| compound | symmetry | case | theory | remark | result |
|---|---|---|---|---|---|
| SiHCl3 on clean GaN(10-10) | - | molecular adsorption, coverage 1.01 nm⁻² | HSE06-D3//r²SCAN+rVV10 | not checked against measurements; at best metastable, as a reacted form is lower in r2SCAN+rVV10 | E_slab+ads − E_slab − E_ads,free -0.88 eV |
| hydroxylated monoclinic ZrO2(-111), with 4.5 bridging OH per nm² | - | surface O atom (bonded to Zr, and to Si of the adsorbate; 0.4 Å above the adsorbate-free surface's top heavy atom) beside the adsorbed product of the step O-H* + SiH2Cl2 → O-SiH2Cl* + HCl, coverage 0.75 per nm² | r²SCAN on r²SCAN+rVV10 geometries | the product may have lower forms | ground-state partial charge on O from Bader analysis -1.47 e; q_Bader(O) with the core hole (hole charge included) -0.85 e |
| ZnInGaO4 | R3m | W(In), ordered model, q = +2, S = 1/2, without phonon-carrier scattering, n_def = 1×10²⁰ cm⁻³ | r²SCAN + T-matrix and Boltzmann transport | this method missed its lab check on dopants that give free carriers; the defect's scattering is probably a little low; leaves out scattering by the defect's spin or reorientation; the change in the bonds probably reaches beyond the atoms calculated; the real, disordered material conducts heat much less well | 300 K lattice thermal conductivity k⊥c 19.8 W/m-K; lattice contribution to the thermal conductivity in the c direction at room temperature 14.0 W/m-K |
| MoSi2 | P6222 | C40 structure, uniaxial tension along [10-10], all other stress components relaxed | r2SCAN meta-GGA | treated as a metal, though r2SCAN gives it a small gap | lowest normal-mode frequency of a small supercell at tensile strain ε = 12.5% (centre-of-mass translations omitted, negative for an unstable mode) 2.65 THz |
| polar orthorhombic (Pca21) ZrO2 with Sr on 3.12% of the cation sites, compensating vacancies on 1.56% of the O sites and uncompensated vacancies on 1.56% of the O sites | - | stress-free, one quasi-random Zr31SrO62 cell, single domain, axis 1 the long one and 3 along the polarization as counted from fluorite | r2SCAN meta-GGA | not checked against measurements | d33 -2.3 pm/V; d31 -2.5 pm/V; d32 -3.3 pm/V; d15 -3.1 pm/V; d24 8.5 pm/V; effective piezoelectric coefficient d33,f of a clamped film along c -4.15 pm/V |
| excess Ag atom in non-crystalline La2Si2O7 | - | charge state -1, ground-state site in each structural model, averaged over models | r2SCAN meta-GGA | this method missed its lab check; a learned potential made the glass | nearest-neighbor distance of Ag 2.41 Å |
| TaN | P-6m2 | Be(Ta), chemical potentials bounded by the elemental phases or spontaneous vacancy formation, competing compounds not considered | PBEsol on r²SCAN geometries | not checked against measurements | Be impurity formation energy in the Ta-rich limit, referenced to bulk Be 3.47 eV; Be impurity formation energy in the N-rich limit, referenced to bulk Be 0.80 eV |
| bare NiAl(110) | - | ordered monolayer of the amine C8H19N (R-NH2 → RNH2*, R = octyl), 3.46 molecules per nm², 2 per cell | rev-vdW-DF2 | this kind of calculation missed its lab check; such changes were mostly too negative | work function change upon coating -2.50 eV |
| Ru diffusion along the coincidence interface of Ir(111) with Ti-terminated TiN(111) | - | matched at 16:13 surface cells, rotated by 13.9°, TiN strained by 0.8% and 0.8% | r2SCAN meta-GGA | this method missed its lab check; an idealized interface; metastable, as the host can rebuild around the defect | energy difference between the substitutional Ru–vacancy pair on Ir sites and the most stable state of Ru there 1.17 eV |
| gas-phase reaction between SiH3N(CH3)2 and GeH2 yielding the insertion product CH3N(CH3)SiH2GeH3 | - | - | PW6B95-D3(BJ)//ωB97X-D3(BJ) | - | molar reaction enthalpy ΔrH at T = 298 K -169.4 kJ/mol |
| TiN(111), with a full layer of NH in the places of the next N | - | C atom (in C4H12NSi; bonded to 2 H, N and C; one of 2 alike) of the adsorbed product of the step N-H* + SiH2(NEt2)2 → N-SiH2(NEt2)* + HNEt2, coverage 1.08 per nm² | r²SCAN on r²SCAN+rVV10 geometries | an idealized termination; the product may have lower forms | ground-state partial charge on C from Bader analysis 0.39 e |
| LaF3(0001) | - | ligand transfer F* + BBr3 → Br* + BFBr2, which hands Br to a top La atom (originally bonded to 9 F), 1.33 nm² cell | transition-state theory on ωB97M-V//r²SCAN+rVV10 | r2SCAN+rVV10 missed its lab check on barriers; a lower path may exist | log10 of the unimolecular rate constant in s⁻¹ at 150 °C, adsorbed state to transition state 4.5; log10 of the unimolecular rate constant in s⁻¹ at 250 °C, adsorbed state to transition state 6.1; log10 of the unimolecular rate constant in s⁻¹ at 350 °C, adsorbed state to transition state 7.2 |
| monoclinic HfO2 | P21/c | nearest-neighbor Sc(Hf)–H(i) pair, charge +1, spin 1/2, about C1 symmetry, nucleus: O with 3 Hf at 2.02 to 2.21 Å, 2.74 Å from the atom with the most spin | HSE06 hybrid DFT | - | smallest-magnitude principal value of the ¹⁷O hyperfine tensor 0.18 MHz; oxygen-17 hyperfine interaction tensor eigenvalue with the middle absolute value -0.21 MHz; ¹⁷O principal hyperfine coupling constant (largest in magnitude) -28.7 MHz; core contribution to the ¹⁷O Fermi contact term 8.02 MHz |
| interstitial H near the interface of amorphous ZrO2 on amorphous Al2O3 | - | 1.4 Å into the amorphous Al2O3 from interface 2, bonded to 1 O at charge +1, bonded to 1 Zr at charge -1 | HSE06 hybrid DFT | one site in one model; the H stays a proton, with its electrons on the stack's own atoms; this method missed its lab check | Fermi contact coupling of 91Zr at the atom carrying the most spin, charge state 0 56.3 MHz |
| NH3_ads + Br_ads → NH2_ads + HBr_ads on the ScSi(010) surface (axes c < a < b) terminated by both Sc and Si | - | - | harmonic transition-state theory on rev-vdW-DF2 | this method missed its lab check on barriers; a lower minimum lies just before the saddle | log10 of the forward reaction rate per site in s⁻¹ at unit coverages and 200 °C -12.8; log10 of the forward reaction rate per site in s⁻¹ at unit coverages and 300 °C -8.5; log10 of the forward reaction rate per site in s⁻¹ at unit coverages and 400 °C -5.4 |
| an extra Ni atom in amorphous MgAl2O4 | - | charge +3, Fermi level at mid-gap, mean over cells' lowest sites | DD-PBE0 on r²SCAN geometries | not checked against measurements; a learned potential made the glass; charge or spin leaves the guest in some cells; this method may prefer other sites | E_sol (ref. free Ni atom) -0.42 eV |
| wurtzite AlN | P63mc | nearest-neighbor C(N)–Ti(Al) pair, charge -1, spin 1/2, about Cs symmetry, nucleus: Al with 1 C at 1.89 Å and 3 N at 1.90 to 1.91 Å, 3.14 Å from the atom with the most spin, mean of 2 alike | DD-PBE0 on HSE06 geometries | - | ²⁷Al quadrupolar coupling constant -7.76 MHz; integrated spin magnetization in the atom's Voronoi volume 0.003 electrons |
| 4H-SiC | P63mc | nearest-neighbor Ti(Si)–N(i) pair, 4H polytype, charge +2, spin 1/2, on the quasi-cubic site of Si, about Cs symmetry, nucleus: C with 4 Si at 1.83 to 1.89 Å, 2.69 Å from the atom with the most spin, mean of 2 alike | DD-PBE0 on HSE06 geometries | - | ¹³C isotropic hyperfine parameter a_iso 10.5 MHz; ¹³C anisotropic hyperfine parameter b (A∥ = a + 2b) 2.33 MHz; integrated spin magnetization in the atom's Voronoi volume 0.019 electrons |
| six-coordinate site of α-AlF3(01-12) | - | reaction Al* + 3 F* + 3 Zn(C2H5)2(g) → Al vacancy + Al(C2H5)3(g) + 3 ZnF(C2H5)(g) at a top Al atom (originally bonded to 6 F), A = 1.92 nm² per surface cell | HSE06-D3(BJ)//r²SCAN+rVV10 | r2SCAN+rVV10 missed its lab check on which materials etch | overall reaction energy per removed atom 7.52 eV |
| (100) surface of molybdenum, initially bare, with 2.5 fluorine atoms added per square nanometer | - | recoil ejection of MoF from the surface, MoF kicked as a unit along the outward surface normal, shared ligands included, bound by 9 Mo-Mo and 1 F-Mo bonds, Mo 1.67 Å below the topmost atom, 0.79 nm² supercell, T = 0 K, one 7.908 eV recoil trajectory | r²SCAN molecular dynamics | - | maximum restoring force on MoF 3.95 eV/Å; Δz of MoF at F_max 0.63 Å; ejection angle from the surface normal as the MoF clears the surface 36 °; lateral kinetic energy of MoF as it clears the surface 0.21 eV; KE_rot + KE_vib of MoF as it clears the surface 0.20 eV; Ek(slab) when the MoF gets clear of the surface 0.37 eV |
| C | Fd-3m | Zn(C), defect conc. 1E20/cm³, zero charge, 2 unpaired e⁻ | r²SCAN + T-matrix and Boltzmann transport | this method missed its lab check; leaves out scattering by the defect's spin or reorientation; rough, as its spin state depends on the k-points | mean phonon-defect scattering rate at 4 THz (mass perturbation only) 1.1 ns⁻¹; mean phonon-defect scattering rate at 6 THz (mass perturbation only) 9.1 ns⁻¹; mean phonon-defect scattering rate at 8 THz (mass perturbation only) 71 ns⁻¹; mean phonon-defect scattering rate at 12 THz (mass perturbation only) 300 ns⁻¹; mean phonon-defect scattering rate at 16 THz (mass perturbation only) 80 ns⁻¹; mean phonon-defect scattering rate at 24 THz (mass perturbation only) 75 ns⁻¹ |
| the reaction Rh(cod)* → Rh(cyclo[CCH2CH2CHCHCH2CH2CH])* + H* on Rh(100) | - | cod: 1,5-cyclooctadiene | RPBE//rev-vdW-DF2 | - | activation energy from the adsorbed reactant 0.97 eV |
| scandium substituted for one titanium atom lying 1.3 Å beneath the aluminum-terminated (110) surface of gamma TiAl | - | (hkl) based on the 4-atom cell | r²SCAN+rVV10 on rescaled rev-vdW-DF2 geometries | the same calculation in rev-vdW-DF2 missed its lab check on pure metals; the slab may have a lower magnetic state | formation energy of substitutional Sc on the Ti site (referenced to the elemental solids) 0.12 eV; segregation energy relative to the equivalent site 4.2 Å below the surface (negative if this site is favored) -0.20 eV |
| a-In-Zn-O (cation ratio In:Zn = 2:1) | - | O atom (bonded to 2 In and 2 Zn at 1.98 to 2.21 Å), pristine, quenched model 5 | r²SCAN with semicore states | such values missed their lab check; a learned potential made the glass | ¹⁷O quadrupolar coupling constant C_Q 1.96 MHz |
| electron-induced ion-pair dissociation of gaseous Ru(CO)3(OH2) into CO⁺ and Ru(CO)2(OH2)⁻ | - | - | CCSD(T)//ωB97X-D3(BJ) | not checked against measurements; some of this molecule's thresholds have a large triples correction | thermodynamic threshold (T = 0 K) 14.62 eV |
| a single Ta adatom on Pt(111) under 1.5% of biaxial compression | - | - | RPBE | not checked against measurements | Ea for hopping along the fast-diffusion direction 0.152 eV |
| the gas-phase ion-pair formation e⁻ + As(NEtMe)2(OH) → As(NEtMe)(OH)⁻ + NEtMe⁺ (rearranged) + e⁻ | - | - | ωB97M-V//ωB97X-D3(BJ) | not checked against measurements | thermodynamic threshold (T = 0 K) 6.86 eV |
| Cl transfer to the surface (SiHCl3* → SiHCl2* + Cl*) on the Si-terminated Mo3Si(110) slab with a preadsorbed I layer of 5.9 atoms nm⁻² | - | lateral cell area: 1.35 nm² | r²SCAN+rVV10//rev-vdW-DF2 | not checked against measurements; an adsorbed state may be short-lived | ΔEr (each adsorbed species calculated separately) 1.86 eV |
| AlN with dual cation substitution by Zn (8.33%) and Hf (8.33%) in the layered-hexagonal (h-BN-type) phase, layers held planar | - | pinned to the wurtzite polymorph's (0001) surface mesh, biaxial in-plane strain of -2%, cation disorder from a single Al40Zn4Hf4N48 SQS | r²SCAN+rVV10 | not checked against measurements | relative energy with respect to the wurtzite film 508.0 meV per formula unit |
| reaction RuHF4* + H* → RuF4* + H2* on the Al/Ru-terminated RuAl(110) surface | - | - | r²SCAN+rVV10//rev-vdW-DF2 | the same calculation in rev-vdW-DF2 missed its lab check; only an estimate, as no saddle converged; the slab's lower magnetic state isn't used | Ea relative to separately adsorbed reactants 1.26 eV |
| vacant O site near the interface of the Hf0.5Zr0.5O2/SiO2 stack on the (001) face of Si | - | 0.1 Å into the amorphous SiO2 from interface 2, the first interface of SiO2 with Hf0.5Zr0.5O2, at a site bonded to 1 Hf + 1 Si + 1 Zr, Fermi level at the VBM of Si, against O2 molecules | HSE06 hybrid DFT | one site in one model; not converged with the cell's size; not checked against measurements | formation energy, charge state +2 4.20 eV |
| amorphous Ga-Zn oxide (Ga:Zn = 2:1) | - | O atom (bonded to 1 Ga and 3 Zn; 3.16 Å from the defect) at an O vacancy holding two H (charge 0; as two H on metals; the missing O was bonded to 2 Ga and 1 Zn; nearest metals Ga at 2.0 Å, Zn at 2.0 Å, Ga at 2.3 Å, Ga at 3.2 Å and Ga at 3.2 Å) | r2SCAN meta-GGA | not checked against measurements; a learned potential made the glass; with the core hole its sign may differ | O 1s binding energy shift without final-state effects, relative to the O average in the defect-free film 0.48 eV; O 1s binding energy shift in the initial-state approximation, relative to the same atom without the defect 0.00 eV |